Relaxed structures from a DFT study of interstitial H near the interface of Al2O3 on Si(001)

They can include metastable forms and reference structures, such as a clean host or a free molecule. Learned potentials proposed many of the starting structures, and made any amorphous part.

A periodic cell (Al54H5O93Si104, charge +1), relaxed in r2SCAN:
256
Lattice="10.8885 0 0 0 10.8885 0 0.0498 0.3116 31.9149" pbc="T T T"
O 4.044 7.085 0.094
Si 8.367 2.569 0.544
Si 0.248 5.29 0.511
Si 5.114 5.913 0.524
Si 6.006 10.426 0.486
Si 7.739 8.759 0.626
Si 10.695 0.424 0.681
Si 2.572 3.19 0.676
Si 3.05 8.249 0.695
Si 6.867 1.33 1.838
Si 1.39 6.958 1.792
Si 6.813 6.967 1.827
Si 1.438 1.548 1.939
Si 9.576 4.156 1.859
Si 9.494 9.685 1.88
Si 4.11 4.337 1.974
Si 4.314 9.672 1.988
Si 5.52 2.835 3.144
Si 8.217 5.584 3.147
Si 2.848 0.154 3.22
Si 0.042 8.306 3.163
Si 8.21 0.13 3.342
Si 0.016 2.85 3.31
Si 2.714 5.657 3.3
Si 5.548 8.263 3.36
Si 6.867 4.212 4.532
Si 1.425 9.67 4.538
Si 4.162 1.533 4.589
Si 1.391 4.243 4.631
Si 9.567 6.949 4.551
Si 9.575 1.495 4.672
Si 4.114 6.954 4.663
Si 6.886 9.635 4.699
Si 5.503 5.556 5.938
Si 0.081 0.12 5.954
Si 5.497 0.153 5.98
Si 2.779 2.872 5.956
Si 8.203 2.885 5.969
Si 0.031 5.608 5.962
Si 2.757 8.334 5.97
Si 8.257 8.276 6.003
Si 1.424 1.494 7.322
Si 6.861 1.514 7.344
Si 4.145 4.221 7.315
Si 9.571 4.24 7.329
Si 6.859 6.916 7.326
Si 1.409 6.96 7.33
Si 4.122 9.679 7.335
Si 9.619 9.661 7.332
Si 2.768 0.138 8.701
Si 8.246 0.137 8.679
Si 0.046 2.857 8.675
Si 5.489 2.876 8.69
Si 2.79 5.587 8.671
Si 8.221 5.582 8.703
Si 0.07 8.32 8.704
Si 5.497 8.301 8.674
Si 4.135 1.502 10.033
Si 1.421 4.222 10.021
Si 9.579 6.975 10.041
Si 6.877 9.661 10.032
Si 9.584 1.498 10.072
Si 6.862 4.22 10.057
Si 4.151 6.935 10.055
Si 1.414 9.67 10.087
Si 5.534 0.168 11.367
Si 2.761 2.839 11.384
Si 8.187 2.841 11.427
Si 0.061 5.608 11.355
Si 5.548 5.603 11.428
Si 2.79 8.294 11.416
Si 8.22 8.311 11.43
Si 0.044 0.136 11.461
Si 4.187 4.164 12.687
Si 9.557 4.274 12.682
Si 4.204 9.682 12.695
Si 1.419 1.504 12.807
Si 6.84 1.476 12.84
Si 1.408 6.927 12.761
Si 6.909 6.956 12.849
Si 9.529 9.68 12.833
Si 10.851 2.93 14.04
Si 2.85 5.516 13.989
Si 0.021 8.288 14.129
Si 5.545 8.405 14.131
Si 2.865 10.982 14.083
Si 5.466 2.856 14.18
Si 8.271 5.533 14.196
Si 8.169 0.142 14.275
Si 1.466 4.18 15.323
Si 4.158 6.95 15.282
Si 1.441 9.66 15.392
Si 9.513 1.652 15.515
Si 4.102 1.48 15.58
Si 6.854 4.177 15.56
Si 9.632 6.913 15.591
Si 6.774 9.709 15.748
Si 0.471 0.609 16.422
Si 2.156 2.305 16.588
Si 2.665 8.106 16.633
Si 0.522 5.78 16.695
Si 5.712 5.889 16.659
Si 8.01 8.046 16.905
Si 5.574 0.452 17.136
Si 7.99 2.701 17.068
O 1.568 6.975 17.223
O 6.887 6.913 17.292
O 6.977 1.367 17.55
H 4.956 5.354 17.804
O 3.583 8.698 17.81
H 0.12 0.372 17.854
O 0.355 5.011 18.129
O 2.138 2.424 18.252
O 8.781 8.614 18.368
O 8.379 3.299 18.497
H 9.578 8.05 18.63
O 5.143 0.426 18.767
Al 1.584 0.928 19.275
Al 0.931 3.696 19.262
O 1.497 10.101 19.252
Al 6.999 0.866 19.436
Al 3.729 8.254 19.464
Al 1.102 6.154 19.594
O 5.412 7.585 19.622
O 8.763 0.571 19.685
O 0.299 2.101 19.728
O 2.349 4.738 19.655
O 5.298 4.74 19.828
O 10.602 7.347 19.788
O 7.911 5.56 19.862
O 2.2 7.529 20.014
Al 8.65 9.605 20.038
Al 6.247 6.118 20.078
Al 7.719 3.738 20.164
O 6.902 10.043 20.159
O 6.609 2.318 20.306
Al 0.894 8.871 20.346
Al 4.36 0.239 20.446
O 10.874 4.957 20.494
O 2.821 1.088 20.553
Al 3.808 4.466 20.593
Al 9.826 1.567 20.692
Al 9.261 6.43 20.678
O 4.255 9.415 20.692
O 10.208 9.652 20.826
Al 5.979 8.707 20.961
O 8.185 8.048 21.058
O 9.122 3.119 21.215
O 4.089 3.052 21.634
O 6.144 6.633 21.805
O 5.307 0.726 21.862
Al 2.64 2.066 22.025
O 6.945 4.055 22.048
O 3.427 5.57 22.01
O 10.598 0.92 22.112
Al 5.844 2.519 22.054
O 1.452 3.404 22.092
O 1.4 9.259 22.125
Al 10.549 4.389 22.17
O 9.098 5.642 22.286
Al 10.637 10.019 22.555
O 6.223 9.159 22.699
Al 4.697 6.481 22.779
O 7.408 1.672 22.907
Al 8.243 8.39 22.854
Al 6.698 10.945 22.912
Al 8.354 3.132 22.996
Al 2.19 4.75 22.973
Al 7.257 5.562 23.106
O 0.732 5.679 23.064
O 10.029 8.305 23.195
O 8.373 10.182 23.214
O 4.004 7.965 23.289
O 2.057 1.132 23.379
Al 2.457 8.787 23.412
O 10.113 3.148 23.516
Al 0.278 1.68 23.714
O 5.306 2.721 23.942
O 5.495 5.544 23.996
Al 10.923 7.015 24.002
O 7.655 7.148 23.959
O 7.96 4.334 24.326
Al 5.003 9.214 24.256
O 10.699 10.815 24.301
O 2.957 4.058 24.372
O 5.8 10.842 24.505
O 1.493 7.89 24.605
O 3.262 9.915 24.551
Al 4.723 4.18 24.687
Al 9.069 10.465 24.847
Al 2.214 0.48 25.107
Al 5.113 1.432 25.089
O 10.249 6.163 25.38
O 1.011 2.002 25.454
Al 8.869 5.061 25.609
Al 7.375 7.669 25.648
O 5.693 8.303 25.639
O 3.482 1.614 25.712
O 8.522 9.037 25.707
Al 2.296 3.176 25.887
O 8.54 0.619 26.173
Al 1.965 8.396 26.271
O 7.705 6.091 26.444
O 1.501 10.193 26.42
O 4.446 4.324 26.462
O 1.842 4.937 26.489
O 5.889 2.032 26.564
O 9.87 4.218 26.822
O 3.456 7.435 26.768
Al 0.275 5.715 26.934
Al 3.371 5.693 27.074
Al 7.356 1.371 27.189
O 0.776 7.493 27.217
Al 5.178 8.107 27.42
Al 8.217 9.738 27.379
Al 4.707 2.853 27.67
O 7.235 8.275 27.688
Al 0.424 10.863 27.707
O 2.709 2.909 27.766
O 9.947 9.715 27.926
Al 9.679 2.966 28.005
O 7.966 2.642 28.188
O 5.636 6.528 28.249
Al 7.602 6.572 28.175
O 7.047 10.879 28.215
O 10.608 1.499 28.342
O 4.671 9.425 28.372
O 9.424 6.869 28.534
Al 10.617 8.125 28.506
O 0.525 5.199 28.688
O 4.418 1.343 28.757
O 5.587 3.769 28.942
O 3.303 5.277 28.858
O 1.792 10.923 28.917
Al 2.69 1.529 28.956
Al 1.906 4.179 28.975
Al 5.444 10.748 29.12
O 7.95 5.208 29.294
Al 4.995 5.392 29.417
Al 7.266 3.624 29.534
Al 9.804 5.39 29.624
O 9.912 3.501 29.692
O 1.639 2.653 29.934
O 0.545 8.57 29.903
Al 10.833 2.044 30.19
Al 1.398 9.929 30.37
O 5.702 10.921 30.833
O 0.388 0.404 31.032
O 5.535 5.542 31.027
O 7.531 3.146 31.152
O 10.296 6.012 31.16
H 8.213 8.698 31.155
H 3.454 2.888 31.517
O 2.641 9.606 31.471
O 9.781 1.965 31.879
O 1.521 4.563 31.911

A periodic cell (Al54H5O93Si104, charge +1), relaxed in r2SCAN:
256
Lattice="10.8885 0 0 0 10.8885 0 0.0498 0.3116 31.9149" pbc="T T T"
O 1.46 4.237 0.012
O 4.033 7.069 0.101
Si 8.368 2.567 0.549
Si 0.247 5.288 0.523
Si 5.11 5.906 0.539
Si 6.005 10.422 0.486
Si 7.729 8.747 0.627
Si 10.693 0.426 0.684
Si 2.563 3.178 0.69
Si 3.047 8.236 0.706
Si 6.862 1.324 1.835
Si 1.385 6.95 1.804
Si 6.803 6.962 1.839
Si 9.568 4.153 1.864
Si 9.486 9.677 1.872
Si 1.427 1.54 1.954
Si 4.101 4.326 1.981
Si 4.31 9.666 1.989
Si 5.506 2.818 3.144
Si 2.834 0.137 3.223
Si 8.201 5.57 3.152
Si 0.024 8.294 3.164
Si 8.197 0.117 3.338
Si 10.887 2.84 3.316
Si 2.701 5.643 3.307
Si 5.534 8.254 3.366
Si 6.848 4.195 4.531
Si 1.407 9.654 4.538
Si 4.145 1.517 4.589
Si 1.374 4.23 4.635
Si 9.549 6.936 4.552
Si 9.555 1.48 4.672
Si 4.098 6.941 4.666
Si 6.871 9.626 4.698
Si 5.48 5.535 5.935
Si 0.057 0.101 5.951
Si 5.474 0.136 5.98
Si 2.756 2.852 5.955
Si 8.179 2.866 5.968
Si 10.896 5.591 5.964
Si 2.733 8.315 5.97
Si 8.232 8.259 5.998
Si 1.397 1.475 7.317
Si 6.835 1.495 7.342
Si 4.119 4.2 7.311
Si 9.544 4.221 7.327
Si 1.384 6.942 7.33
Si 6.83 6.898 7.317
Si 9.595 9.637 7.326
Si 4.094 9.662 7.332
Si 2.731 0.113 8.697
Si 8.216 0.107 8.669
Si 0.013 2.831 8.669
Si 5.458 2.853 8.686
Si 2.76 5.561 8.666
Si 8.191 5.569 8.693
Si 0.04 8.297 8.703
Si 5.459 8.273 8.666
Si 4.097 1.477 10.024
Si 1.383 4.199 10.011
Si 6.829 4.209 10.04
Si 9.548 6.952 10.04
Si 6.844 9.626 10.016
Si 9.554 1.46 10.061
Si 4.11 6.912 10.054
Si 1.375 9.647 10.087
Si 5.489 0.121 11.341
Si 2.716 2.812 11.369
Si 8.152 2.817 11.387
Si 0.024 5.578 11.354
Si 5.514 5.584 11.421
Si 2.733 8.258 11.417
Si 8.186 8.288 11.425
Si 10.891 10.99 11.47
Si 4.128 4.155 12.662
Si 9.527 4.218 12.662
Si 4.158 9.641 12.679
Si 1.382 1.479 12.802
Si 6.79 1.458 12.771
Si 1.34 6.904 12.782
Si 6.884 6.928 12.842
Si 9.474 9.655 12.851
Si 2.802 5.494 13.991
Si 5.397 2.8 14.105
Si 10.824 2.903 14.052
Si 5.506 8.374 14.117
Si 2.82 10.943 14.065
Si 8.104 0.173 14.237
Si 8.228 5.458 14.163
Si 10.819 8.241 14.176
Si 1.451 4.138 15.347
Si 4.13 6.919 15.275
Si 1.392 9.632 15.375
Si 4.044 1.472 15.546
Si 9.478 1.633 15.527
Si 6.793 4.08 15.473
Si 9.609 6.731 15.612
Si 6.633 9.81 15.673
Si 0.429 0.568 16.437
Si 2.123 2.257 16.579
Si 5.574 5.675 16.615
Si 2.646 8.102 16.609
Si 0.546 5.728 16.744
O 7.592 9.031 16.767
Si 5.513 0.489 17.12
Si 7.94 2.707 17.052
O 1.546 6.982 17.177
Si 8.067 7.538 17.187
O 6.771 6.552 17.416
O 6.954 1.36 17.558
H 4.716 5.052 17.645
O 3.573 8.723 17.766
H 0.106 0.288 17.869
O 2.195 2.353 18.243
O 0.413 5.016 18.212
O 8.264 3.365 18.474
H 8.664 7.792 18.535
O 5.146 0.407 18.772
Al 1.617 0.87 19.296
Al 1.067 3.644 19.258
O 1.551 10.041 19.294
Al 6.987 0.897 19.424
Al 3.751 8.298 19.424
O 5.46 7.677 19.535
O 2.512 4.684 19.588
O 0.341 2.071 19.688
Al 1.184 6.072 19.733
O 8.762 0.63 19.767
O 5.446 4.737 19.808
O 7.958 5.653 19.898
Al 6.283 6.205 19.947
O 2.287 7.485 20
O 10.729 7.254 20.097
Al 7.635 3.81 20.16
O 6.592 2.321 20.331
O 6.895 10.102 20.256
Al 0.937 8.796 20.385
Al 8.647 9.81 20.379
Al 4.397 0.216 20.458
O 2.867 1.075 20.552
Al 3.93 4.453 20.56
O 0.282 4.729 20.584
Al 9.868 1.671 20.694
Al 9.185 6.64 20.741
O 4.272 9.399 20.724
O 10.28 9.68 20.861
Al 5.976 8.681 21.02
O 8.193 8.169 21.143
O 9.087 3.184 21.187
O 4.149 3.058 21.62
O 6.108 6.738 21.717
O 5.269 0.739 21.918
O 3.441 5.529 21.984
O 10.661 0.974 22.084
Al 2.797 1.972 22.076
Al 5.865 2.528 22.075
O 6.944 4.099 22.055
O 1.455 9.231 22.145
Al 10.493 4.467 22.181
O 9.121 5.722 22.273
O 1.521 3.19 22.371
Al 10.754 10.074 22.582
Al 4.689 6.494 22.73
O 6.245 9.18 22.761
O 7.393 1.701 22.915
Al 8.349 3.153 22.989
Al 2.214 4.699 22.982
Al 8.265 8.46 22.97
Al 6.678 10.97 22.952
Al 7.264 5.591 23.121
O 0.761 5.658 23.076
O 10.053 8.348 23.236
O 8.396 10.26 23.196
O 4.029 7.973 23.293
O 2.188 0.964 23.363
O 10.092 3.203 23.474
Al 2.489 8.782 23.452
Al 0.449 1.85 23.57
O 5.527 5.579 23.943
O 5.313 2.75 23.963
Al 0.063 7.022 24
O 7.667 7.16 23.981
O 7.971 4.365 24.325
Al 5.018 9.208 24.303
O 10.777 10.861 24.279
O 3.028 4.145 24.414
O 5.786 10.861 24.54
O 1.514 7.874 24.616
Al 4.783 4.233 24.708
O 3.267 9.828 24.696
Al 9.145 10.542 24.828
Al 2.2 0.482 25.115
Al 5.108 1.459 25.112
O 1.07 2.094 25.333
O 10.265 6.181 25.381
Al 8.892 5.072 25.617
O 3.483 1.619 25.73
Al 7.409 7.692 25.685
O 5.72 8.296 25.661
O 8.527 9.1 25.651
Al 2.34 3.214 25.877
O 8.578 0.663 26.17
Al 2.014 8.446 26.256
O 1.484 10.237 26.442
O 4.501 4.375 26.483
O 1.863 4.959 26.51
O 7.725 6.096 26.455
O 5.909 2.07 26.568
O 9.897 4.234 26.826
O 3.486 7.456 26.787
Al 0.298 5.751 26.941
Al 3.388 5.72 27.08
Al 7.38 1.407 27.182
O 0.814 7.53 27.209
Al 8.241 9.78 27.345
Al 5.191 8.12 27.43
Al 4.738 2.89 27.684
O 7.298 8.294 27.655
Al 0.435 10.87 27.748
O 2.744 2.938 27.762
O 9.953 9.731 27.918
Al 9.702 2.987 28.013
O 7.988 2.669 28.193
Al 7.635 6.592 28.185
O 7.068 10.905 28.195
O 10.633 1.52 28.346
O 5.684 6.571 28.288
O 4.703 9.449 28.372
O 9.462 6.876 28.518
Al 10.639 8.146 28.49
O 0.55 5.225 28.695
O 4.447 1.372 28.761
O 3.332 5.303 28.863
O 1.822 10.946 28.934
Al 2.718 1.553 28.953
O 5.616 3.8 28.953
Al 1.933 4.205 28.964
Al 5.471 10.775 29.116
O 7.98 5.233 29.311
Al 5.021 5.42 29.43
Al 7.292 3.65 29.542
Al 9.833 5.41 29.63
O 9.935 3.521 29.699
O 1.663 2.679 29.923
O 0.548 8.61 29.89
Al 10.86 2.069 30.201
Al 1.418 9.949 30.381
O 5.717 10.929 30.831
O 0.409 0.426 31.037
O 5.55 5.542 31.046
O 7.54 3.15 31.154
O 10.311 6.031 31.169
H 8.193 8.677 31.156
H 3.441 2.865 31.535
O 2.647 9.597 31.483
O 9.785 1.97 31.881

A periodic cell (Al54H5O93Si104, charge +1), relaxed in r2SCAN:
256
Lattice="10.8885 0 0 0 10.8885 0 0.0498 0.3116 31.9149" pbc="T T T"
O 4.032 7.077 0.092
Si 8.358 2.567 0.543
Si 0.24 5.288 0.514
Si 5.105 5.908 0.525
Si 5.994 10.424 0.486
Si 7.725 8.754 0.628
Si 10.685 0.423 0.684
Si 2.561 3.184 0.684
Si 3.041 8.243 0.693
Si 6.855 1.328 1.836
Si 1.38 6.955 1.795
Si 6.799 6.963 1.832
Si 1.424 1.544 1.946
Si 9.564 4.153 1.86
Si 9.481 9.681 1.879
Si 4.099 4.333 1.977
Si 4.301 9.668 1.987
Si 5.505 2.829 3.147
Si 2.832 0.146 3.224
Si 8.201 5.578 3.151
Si 0.026 8.3 3.165
Si 8.196 0.125 3.342
Si 10.888 2.845 3.314
Si 2.7 5.652 3.303
Si 5.531 8.258 3.363
Si 6.851 4.205 4.537
Si 1.408 9.662 4.544
Si 4.146 1.526 4.593
Si 1.375 4.238 4.633
Si 9.551 6.944 4.554
Si 9.557 1.489 4.675
Si 4.097 6.948 4.668
Si 6.87 9.63 4.699
Si 5.484 5.549 5.942
Si 0.061 0.113 5.959
Si 5.48 0.146 5.983
Si 2.761 2.865 5.958
Si 8.185 2.877 5.974
Si 0.013 5.6 5.965
Si 2.738 8.324 5.977
Si 8.236 8.271 6.004
Si 1.405 1.488 7.325
Si 6.841 1.505 7.35
Si 4.124 4.213 7.319
Si 9.554 4.231 7.334
Si 6.839 6.91 7.329
Si 1.387 6.95 7.338
Si 4.104 9.671 7.338
Si 9.596 9.654 7.336
Si 2.747 0.128 8.702
Si 8.224 0.128 8.689
Si 0.027 2.848 8.682
Si 5.466 2.866 8.693
Si 2.768 5.575 8.679
Si 8.2 5.574 8.704
Si 0.042 8.309 8.708
Si 5.476 8.293 8.681
Si 4.113 1.49 10.037
Si 1.399 4.209 10.034
Si 9.551 6.966 10.049
Si 6.852 9.652 10.044
Si 9.564 1.489 10.08
Si 6.841 4.213 10.056
Si 4.127 6.927 10.061
Si 1.386 9.662 10.084
Si 5.507 0.16 11.379
Si 2.738 2.817 11.394
Si 8.163 2.837 11.428
Si 0.035 5.599 11.362
Si 5.528 5.593 11.43
Si 2.758 8.288 11.413
Si 8.191 8.297 11.444
Si 0.02 0.12 11.468
Si 4.172 4.147 12.683
Si 9.526 4.27 12.69
Si 4.163 9.672 12.697
Si 1.398 1.479 12.822
Si 6.823 1.471 12.843
Si 1.377 6.926 12.765
Si 9.506 9.666 12.843
Si 6.872 6.945 12.865
Si 10.822 2.912 14.032
Si 2.828 5.505 13.966
Si 5.489 8.395 14.134
Si 2.838 10.954 14.118
Si 5.451 2.849 14.187
Si 8.251 5.535 14.213
Si 10.877 8.272 14.153
Si 8.141 11.016 14.275
Si 1.446 4.175 15.292
Si 4.115 6.918 15.289
Si 1.405 9.63 15.441
Si 9.502 1.629 15.513
Si 4.093 1.471 15.591
Si 6.837 4.173 15.572
Si 9.574 6.932 15.633
Si 6.739 9.682 15.725
Si 0.461 0.611 16.458
Si 2.152 2.324 16.577
Si 0.453 5.731 16.675
Si 5.699 5.894 16.669
Si 2.612 8.037 16.668
Si 7.972 8.103 16.992
Si 5.583 0.433 17.131
Si 7.986 2.681 17.058
O 6.844 6.929 17.317
O 1.523 6.894 17.361
O 6.989 1.339 17.55
H 4.922 5.351 17.797
O 3.563 8.625 17.817
H 0.101 0.411 17.892
O 0.283 4.913 18.08
O 2.182 2.508 18.241
O 8.641 8.746 18.34
O 8.382 3.263 18.492
O 5.171 0.386 18.772
H 9.976 7.792 18.809
O 1.658 10.234 19.227
Al 1.667 1.058 19.259
Al 0.946 3.755 19.267
Al 7.044 0.84 19.437
Al 1.111 6.239 19.396
O 10.414 7.201 19.463
Al 3.723 8.274 19.48
O 2.352 4.842 19.597
O 8.814 0.551 19.686
O 0.339 2.159 19.736
O 5.388 7.6 19.657
O 5.275 4.755 19.817
O 7.874 5.518 19.834
O 2.101 7.642 20.023
Al 8.696 9.551 19.959
Al 7.71 3.714 20.142
Al 6.237 6.122 20.066
O 6.613 2.293 20.301
O 6.943 10.068 20.258
Al 4.385 0.27 20.446
Al 1.113 9.135 20.429
O 10.887 5.099 20.492
O 2.876 1.175 20.56
Al 3.786 4.514 20.584
Al 9.237 6.351 20.618
Al 9.85 1.589 20.664
O 4.239 9.443 20.706
O 10.304 9.55 20.769
O 8.245 8.008 21.038
Al 5.976 8.73 20.974
O 9.145 3.14 21.18
O 4.112 3.123 21.657
O 6.165 6.631 21.802
O 5.302 0.746 21.887
Al 2.673 2.127 22.04
O 1.486 3.474 22.021
O 6.959 4.046 22.038
O 3.425 5.636 21.993
O 10.603 0.901 22.076
Al 5.856 2.531 22.057
Al 10.577 4.433 22.152
O 1.463 9.4 22.188
O 9.091 5.628 22.263
Al 10.605 10.02 22.554
O 6.231 9.16 22.708
Al 4.718 6.504 22.782
Al 8.294 8.352 22.821
O 7.451 1.667 22.891
Al 6.733 10.943 22.871
Al 8.386 3.14 22.967
Al 2.207 4.794 22.961
Al 7.272 5.556 23.091
O 0.74 5.694 23.095
O 10.078 8.299 23.184
O 8.422 10.156 23.164
O 4.022 7.987 23.305
O 2.062 1.188 23.377
O 10.153 3.153 23.474
Al 2.496 8.834 23.455
Al 0.281 1.672 23.704
O 5.335 2.729 23.94
O 7.683 7.142 23.948
O 5.508 5.545 23.988
Al 0.069 7.033 24.032
O 2.965 4.067 24.349
O 7.993 4.332 24.312
Al 5.046 9.237 24.256
O 10.685 10.837 24.293
O 5.864 10.856 24.499
O 1.521 7.923 24.622
O 3.312 9.968 24.56
Al 4.731 4.182 24.678
Al 9.056 10.477 24.83
Al 2.241 0.517 25.112
Al 5.147 1.436 25.081
O 10.257 6.187 25.396
O 1.026 2.009 25.46
Al 8.883 5.067 25.604
Al 7.391 7.669 25.633
O 5.713 8.306 25.634
O 3.512 1.646 25.706
O 8.526 9.046 25.689
Al 2.306 3.199 25.883
O 8.543 0.621 26.169
Al 1.985 8.411 26.298
O 7.71 6.09 26.433
O 1.521 10.211 26.413
O 4.443 4.329 26.452
O 1.848 4.956 26.476
O 5.905 2.041 26.563
O 9.883 4.224 26.818
O 3.474 7.443 26.77
Al 0.282 5.726 26.947
Al 3.378 5.701 27.073
Al 7.367 1.378 27.192
O 0.796 7.505 27.231
Al 5.199 8.111 27.416
Al 8.225 9.746 27.366
Al 4.709 2.854 27.659
O 7.254 8.278 27.682
Al 0.431 10.873 27.698
O 2.711 2.919 27.766
O 9.957 9.719 27.909
Al 9.691 2.974 28.004
O 7.978 2.65 28.186
O 5.65 6.531 28.246
Al 7.613 6.572 28.166
O 7.057 10.883 28.213
O 10.613 1.504 28.34
O 4.683 9.43 28.36
O 9.442 6.859 28.512
Al 10.618 8.134 28.507
O 4.42 1.344 28.747
O 0.539 5.198 28.692
O 5.593 3.773 28.931
O 3.311 5.283 28.855
O 1.794 10.923 28.916
Al 2.693 1.53 28.953
Al 1.918 4.181 28.988
Al 5.45 10.752 29.116
O 7.957 5.214 29.291
Al 5.004 5.396 29.414
Al 7.27 3.629 29.529
Al 9.812 5.391 29.624
O 9.92 3.506 29.692
O 1.645 2.651 29.935
O 0.525 8.581 29.912
Al 10.836 2.047 30.194
Al 1.393 9.934 30.372
O 5.696 10.922 30.831
O 0.388 0.409 31.034
O 5.533 5.54 31.027
O 7.529 3.146 31.146
O 10.295 6.016 31.159
H 8.194 8.689 31.157
H 3.444 2.878 31.528
O 2.639 9.598 31.465
O 9.774 1.964 31.877
O 1.51 4.556 31.911
